Simulation summary

Within DFT (r2SCAN), La2Fe2O3S2(1 0 0) surface (I4/mmm, #139) (3.9 Å film) is found to have a CBM depth below vacuum of 4.3 eV.
Ga3B2NP4(11-20) surface (R3m, #160) (3.4 Å film) was studied in r2SCAN+SOC, where its CBM depth below vacuum equals 3.8 eV.
Within DFT-PBEsol, the (110) surface of Na5BrI4 (I4/mmm) (12.7 Å film) is found to have a CBM depth below vacuum of 2.3 eV.
Within DFT-PBEsol, Li2TlCl3(0 1 0) surface (Immm, #71) (7.7 Å film) is found to have a CBM depth below vacuum of 2.9 eV.
Within hybrid DFT (HSE06), the (11-20) surface of RuTlF6 (R-3m) (15.5 Å film) is found to have a CBM depth below vacuum of 6.3 eV.
Within DFT-PBEsol, Fr2ThI6(0001) surface (P-3m1, #164) (13.7 Å film) is found to have a CBM depth below vacuum of 2.7 eV.
A neutral S antisite on the Te site in a sheet of Ga2TeS (32-atom cell) was studied in r2SCAN+D3(BJ)-ATM (remark: doubtful), where its CBM depth below vacuum equals 4.1 eV.
Cs2NaCrF6(1 1 0) surface (Fm-3m, #225) (9.2 Å film) was studied in hybrid DFT (HSE06), where its CBM depth below vacuum equals 1.7 eV.